Simulation summary

LiCaCu4 (P-6m2, No. 187) by DFT (PBE) → D_calc 5.31 g cm⁻³, energy above the convex hull of competing phases 2 meV per atom, cohesive energy 3.04 eV atom⁻¹, DOS(EF) 0.44 per eV per atom
BeB2S4 (I-42m) by r2SCAN meta-GGA → D_calc 2.70 g cm⁻³, energy above the convex hull of competing phases 90 meV per atom, cohesive energy 4.61 eV atom⁻¹